Ge, substitutional Cu dopant, M_tot = 1 μ_B at q = -2, M_tot = 0 μ_B at q = -3 by DD-r2SCAN → trap level Et − Ev (3-/2-) 0.58 eV, trap depth Ec − Et (3-/2-) 0.12 eV